At the GGA-PBEsol level, monoclinic AuNa3H4O4 (Cm, #8) (remark: doubtful: the gap is so narrow that the bands may be crossed or inverted) shows a calculated band-gap energy of 0.12 eV.

At the PBE+U level, orthorhombic TiMnAgO4 (Pnma, #62) shows an enthalpy of formation of -2.21 eV/atom.

At the GGA-PBEsol level, cubic calcium titanate (Pm-3m, #221) shows an enthalpy of formation of -3.16 eV/atom. Measurements on CaTiO3 (Pnma) find a formation enthalpy of -1660.6 kJ/mol (298 K).

According to rSCAN, hexagonal zinc selenide (P6_3/mmc, #194) (remark: doubtful: it includes the strain energy of another functional's geometry) has a total energy per atom referenced to the zinc-blende (B3) structure of 350.3 meV/atom.